Calculations on a (11-20)-oriented ZnSiN<sub>2</sub> surface (P3m1, trigonal) (4.6 Å thick) with PW91 yield a conduction band minimum below the vacuum level of 4.45 eV.
Calculations on a (110)-oriented B2 CsCl surface (5.8 Å thick) with revPBE yield a conduction band minimum below the vacuum level of 0.97 eV.
Calculations on the (110) surface of K2HgO2 (I4/mmm) (8.3 Å film) with BLYP yield a conduction band minimum below the vacuum level of 1.52 eV.
With PBE+D3(BJ), we obtain for the (010) surface of AgAlSSe (Cc) (8.3 Å film) a conduction band minimum below the vacuum level of 3.97 eV.